C3H6CrN2O6 in P21/m, #11, (001) in-plane biaxial strain of -0.75% | DFT-r2SCAN (remark: doubtful) | mh* (harmonic average over directions) 5.139 m₀
PdPtSe2O6 in P-1, #2, ε_[001] = -2%, uniaxial | rev-vdW-DF2 | mh* (harmonic average over directions) 1.975 m₀ | E_strained − E_unstrained 0.466 meV/atom | uniaxial stress σ (positive in tension) -0.474 GPa
Y4S3O4 in Amm2, #38 | DFT-PBEsol | mh* (harmonic average over directions) 0.873 m₀
RbGaP in C2/m, #12 | HLE17 | mh* (harmonic average over directions) 0.507 m₀
AsO in C2/c, at 3 GPa | r2SCAN+D3(BJ) | mh* (harmonic average over directions) 0.695 m₀
C4H10N12O8 in C2/c, #15, at 1.5 GPa | r2SCAN+D4 (remark: doubtful: the k-points may have missed a band edge, or a crossing of bands) | mh* (harmonic average over directions) 2.192 m₀
AuIF6 in Fm-3m, #225 | optB88-vdW | mh* (harmonic average over directions) 0.418 m₀ | ΔE relative to Immm 0.090 meV/atom
CaOF in C2/m, #12 | DFT-HSE06 (remark: doubtful) | mh* (harmonic average over directions) 6.807 m₀
SrCu2O2 in I41/amd, #141, (100) in-plane biaxial strain of -1% | HLE16 | mh* (harmonic average over directions) 1.377 m₀
CaZn2O3 in P3m1 | GLLB-SC (remark: doubtful) | mh* (harmonic average over directions) 1.356 m₀
C6H18BGaO in P21/c, #14, at 2 GPa | TM | mh* (harmonic average over directions) 3.799 m₀
MgCdSn2O6 in R3, #146 | DFT-PBEsol | mh* (harmonic average over directions) 2.107 m₀
CaZnAsI in R-3m, +5.4% shear strain between [1-100] and [0001] | rev-vdW-DF2 | mh* (harmonic average over directions) 0.284 m₀ | E_strained − E_unstrained 1.354 meV/atom | shear stress σs 0.184 GPa
Li8WSe3O16 in P2, #3 | DFT-r2SCAN (remark: doubtful) | mh* (harmonic average over directions) 4.126 m₀
PbZrO3 in P4mm, #99 | DFT-r2SCAN (remark: doubtful) | mh* (harmonic average over directions) 0.606 m₀
palmierite-type Sr3V2O8, (10-10) in-plane biaxial strain of -1% | DFT (LDA) (remark: doubtful) | mh* (harmonic average over directions) 2.009 m₀
Ta3V3N10 in Amm2, #38 | TM | mh* (harmonic average over directions) 0.424 m₀
SiP2O6F2 in P-3, #147 | rev-vdW-DF2 (remark: doubtful) | mh* (harmonic average over directions) 2.824 m₀
CsRbCa2Sb2 in P4mm, #99 | DFT-HSE06 (remark: doubtful) | mh* (harmonic average over directions) 2.234 m₀
NaLi2Rh3S6 in R-3 | TPSS | mh* (harmonic average over directions) 1.365 m₀
n-butane (C4H10) | rVV10 (remark: doubtful) | mh* (harmonic average over directions) 3.399 m₀
KMg3CdP3 in Pmm2 | DFT (LDA) (remark: doubtful) | mh* (harmonic average over directions) 0.566 m₀
W3Se2Te4 in P3m1, #156, +1.6% [1-100] uniaxial strain, lateral dimensions fixed | rev-vdW-DF2 | mh* (harmonic average over directions) 0.651 m₀ | E_strained − E_unstrained 2.726 meV/atom | uniaxial stress σ (positive in tension) 2.243 GPa
huanzalaite (MgWO4), +1% biaxial strain in (001), no Poisson relaxation | DFT (LDA) (remark: doubtful) | mh* (harmonic average over directions) 3.796 m₀
hexagonal WO3 in P6/mmm, #191 | DFT-PBEsol (remark: doubtful) | mh* (harmonic average over directions) 1.866 m₀
SrSn2Te3 in P-3m1 | DFT-PBEsol | mh* (harmonic average over directions) 0.167 m₀ | G_VRH 25.16 GPa | VRH Young's modulus 63.11 GPa | elastic stiffness constant C11 73.61 GPa | elastic stiffness constant C12 18.98 GPa
NbOBr3 in Aem2, #39 | MS1 (remark: doubtful) | mh* (harmonic average over directions) 1.874 m₀
HfSnPtSe6 in R3, #146 | rev-vdW-DF2 | mh* (harmonic average over directions) 0.410 m₀
Sr3Ga3Ge2TaO14 in P321, +2% biaxial strain in the (0001) plane | DFT-r2SCAN (remark: doubtful) | mh* (harmonic average over directions) 3.108 m₀
Sc6UO12 in R-3, #148 | DFT (LDA) | mh* (harmonic average over directions) 2.116 m₀
Cs2SiH6 in Fm-3m, #225, ε_[001] = +1%, uniaxial | DFT-r2SCAN (remark: doubtful) | mh* (harmonic average over directions) 1.997 m₀
K7Ag5Sb4O16 in P2, #3 | DFT-r2SCAN (remark: doubtful) | mh* (harmonic average over directions) 2.321 m₀